First-principles data

Crystal & Space group & Functional & Remark & Result \\
\hline
N8Si6Sr & Imm2 & DFT (PBEsol) & doubtful & mh* (harmonic average over directions) 1.532 m0 \\
H-phase AlCTi2 & - & WC & doubtful: it includes the strain energy of another functional's geometry & formation enthalpy -0.76 eV atom⁻¹ \\